First-principles data

compound	symmetry	case	method	distance from the Ag atom to its nearest neighbour, S (charge 0) [Å]	displacement of the Ag atom from the lattice site (charge 0) [Å]	distance from the Ag atom to its nearest neighbour, S (charge -1) [Å]	displacement of the Ag atom from the lattice site (charge -1) [Å]
Zn₄SeS₃	#215	Zn-site Ag, atomically ordered alloy	DFT-HSE06	2.44	0.12	2.47	0.12